We ran DFT (r2SCAN) on rhombohedral AgNiSe₂ (R3̄m, No. 166) and found that its permittivity at 633 nm (ε1) is -3.8 and its permittivity at 633 nm (ε2) is 15.
We ran DFT (r2SCAN) on tetragonal Sc₂Ni₂Cu (P4/mbm, No. 127) and found that its permittivity at 633 nm (ε1) is -5.5 and its permittivity at 633 nm (ε2) is 21.
We ran DFT (r2SCAN) on Rh2IrAl3 (P4/mmm) and found that its permittivity at 633 nm (ε1) is 1.4 and its permittivity at 633 nm (ε2) is 14.
When monoclinic AuNb₂S₆ (C2/m, No. 12) is calculated with r2SCAN+rVV10, the permittivity at 633 nm (ε1) is 11 and the permittivity at 633 nm (ε2) is 5.5.
We ran DFT (r2SCAN) on monoclinic Ni₂GeSi (P2₁/m, No. 11) and found that its permittivity at 633 nm (ε1) is 5.3 and its permittivity at 633 nm (ε2) is 24.
We ran DFT (r2SCAN) on Ag3Bi4O12 (Im-3) and found that its permittivity at 633 nm (ε1) is 1.8 and its permittivity at 633 nm (ε2) is 5.5.
We ran DFT (r2SCAN) on orthorhombic Cu₂PdSn (Pmmn, No. 59) and found that its permittivity at 633 nm (ε1) is -7.7 and its permittivity at 633 nm (ε2) is 6.0.
When tetragonal Ti₂V₂Ir (I4/mmm, No. 139) is calculated with DFT (r2SCAN), the permittivity at 633 nm (ε1) is 1.9 and the permittivity at 633 nm (ε2) is 27.